Simulation summary

| crystal | space group | system | method | remark | result |
|---|---|---|---|---|---|
| rutile SnO2 | P42/mnm | Mn on Sn's site, net spin 3 μB at charge 0 and 4 μB at charge -1 | DD-r²SCAN | such values missed their lab check | vertical emission energy if radiative (electron capture at charge 0) 0.11 eV; vertical photoionization energy (electron release from charge -1) 2.42 eV; vertical emission energy if radiative (hole capture at charge -1) 1.57 eV; vertical photoionization energy (hole release from charge 0) 3.88 eV |
| monoclinic HfO₂(1̄11) fluorinated to 18.3 F atoms/nm² | - | surface Hf atom (bonded to 4 F and 4 O; 2.2 Å below the adsorbate-free surface's top heavy atom) beside reacted AlHMe2 (split into CH3Al (on F) and CH4 (with no bond to the surface)), coverage 0.76 per nm² | r²SCAN ΔSCF on r²SCAN+rVV10 geometries | its lab check passed, but had no case like this; the surface is metastable, as it has a lower form; its calibration, in a metal, may not carry over; other products may be lower; less sure, as electrons probably drifted into a level that the hole pulls down; less sure for a transition metal in a compound | core-level Hf 4f7/2 binding energy (from the vacuum level of the adsorbate-free surface, calibrated to one measured line) 24.88 eV |
| MgO(100), initially bare, with O swapped for 2 F at 8.5 nm⁻² | - | recoil ejection of MgF from the surface, kick along the outward normal to the group MgF as a whole with ligands that it shared with its neighbours, which has 3 Mg-F, 1 Mg-O and 1 F-Mg bonds to the surface and whose Mg is outermost, 1.41 nm² cell at 0 K, one trajectory after a recoil of 9.7 eV | r²SCAN molecular dynamics | - | gain in potential energy (at 99.52 fs) 6.12 eV |
| Bi at the Σ11 (332)[1-10] symmetric tilt grain boundary in fcc Cu | - | substituting for Cu 0.7 Å from the boundary plane, one solute atom per 1.20 nm² | r2SCAN | this method missed its lab check | segregation energy from a substitutional site in bulk Cu (negative if bound) -0.70 eV |